Crystal	System	Method	Result
third intermediate in the aqueous cleavage of the Si-C bond of SiF3-CH2SiH3 (a cluster model of SiC or SiCO) by NH2O⁻	3 further explicit waters, etchant at 1 mol/L, associative path; at this point: adduct	ωB97M-V/SMD//B3LYP-D4	Wiberg index of the scissile Si–C bond to the leaving group 0.69; partial charge on the central Si from IAO population analysis 1.85 e; IAO partial charge of the leaving carbon atom -1.11 e
intermediate in the aqueous cleavage of the Si-C bond of Si(OH)F2-CH2SiH3 (a cluster model of SiC or SiCO) by HF with H3O⁺	3 further explicit waters, etchant at 1 mol/L, its parts already together, associative path; at this point: adduct	ωB97M-V/SMD//B3LYP-D4	Wiberg index of the scissile Si–C bond to the leaving group 0.76; partial charge on the central Si from IAO population analysis 1.93 e; IAO partial charge of the leaving carbon atom -1.13 e
intermediate in the aqueous cleavage of the Si-C bond of Si(OH)3-CH3 (a cluster model of a low-k organosilicate) by HF2⁻	6 further explicit waters, etchant at 1 mol/L, associative path; at this point: adduct	ωB97M-V/SMD//B3LYP-D4	Wiberg index of the scissile Si–C bond to the leaving group 0.78; partial charge on the central Si from IAO population analysis 1.81 e; IAO partial charge of the leaving carbon atom -0.92 e; WBI(Si–F, new bond) 0.46
first transition state of OH⁻-driven Si-C bond cleavage in water for Si(OH)3-CH3, a cluster representing low-k organosilicate glass (OSG)	no further explicit waters, etchant at 1 mol/L, associative path; at this point: Si-O forms	ωB97M-V/SMD//B3LYP-D4	Wiberg index of the scissile Si–C bond to the leaving group 0.77; partial charge on the central Si from IAO population analysis 1.81 e; IAO partial charge of the leaving carbon atom -0.94 e; Wiberg bond order of the Si–O bond being formed 0.21
intermediate in the aqueous cleavage of the Si-C bond of Si(OH)3-C2H5 (a cluster model of a low-k film, as made or after a plasma) by HF2⁻	3 further explicit waters, etchant at 1 mol/L, associative path; at this point: adduct	ωB97M-V/SMD//B3LYP-D4	Wiberg index of the scissile Si–C bond to the leaving group 0.75; partial charge on the central Si from IAO population analysis 1.81 e; IAO partial charge of the leaving carbon atom -0.73 e; WBI(Si–F, new bond) 0.47
second transition state in the aqueous cleavage of the Si-C bond of SiF3-C(SiH3)3 (a cluster model of SiC or SiCO) by HF	3 further explicit waters, etchant at 1 mol/L, associative path; at this point: Si-C breaks and H transfer	ωB97M-V/SMD//B3LYP-D4	Wiberg index of the scissile Si–C bond to the leaving group 0.12; partial charge on the central Si from IAO population analysis 2.15 e; IAO partial charge of the leaving carbon atom -1.53 e
intermediate in the aqueous cleavage of the Si-C bond of Si(OH)3-CH2SiH3 (a cluster model of SiC or SiCO) by water	6 further explicit waters, in pure water, associative path; at this point: adduct	ωB97M-V/SMD//B3LYP-D4	Wiberg index of the scissile Si–C bond to the leaving group 0.76; partial charge on the central Si from IAO population analysis 1.78 e; IAO partial charge of the leaving carbon atom -1.11 e
intermediate in the aqueous cleavage of the Si-C bond of SiF3-C6H5 (a cluster model of a low-k film, as made or after a plasma) by acid hydrolysis with H3O⁺	3 further explicit waters, etchant at 1 mol/L, associative path; at this point: adduct	ωB97M-V/SMD//B3LYP-D4	Wiberg index of the scissile Si–C bond to the leaving group 0.74; partial charge on the central Si from IAO population analysis 1.95 e; IAO partial charge of the leaving carbon atom -0.45 e; WBI(Si–O, new bond) 0.34
the second transition state in the aqueous cleavage of the Si-C bond of Si(OH)3-CH3 (a cluster model of a low-k organosilicate) by HF	1 further explicit water, etchant at 1 mol/L, associative path; at this point: Si-C breaks and H transfer	ωB97M-V/SMD//B3LYP-D4	Wiberg index of the scissile Si–C bond to the leaving group 0.44; partial charge on the central Si from IAO population analysis 1.89 e; IAO partial charge of the leaving carbon atom -0.97 e
intermediate in the aqueous cleavage of the Si-C bond of Si(OH)3-CF3 (a cluster model of a low-k film, as made or after a plasma) by HF	3 further explicit waters, etchant at 1 mol/L, associative path; at this point: adduct	ωB97M-V/SMD//B3LYP-D4	Wiberg index of the scissile Si–C bond to the leaving group 0.59; partial charge on the central Si from IAO population analysis 1.79 e; IAO partial charge of the leaving carbon atom 0.54 e; WBI(Si–F, new bond) 0.49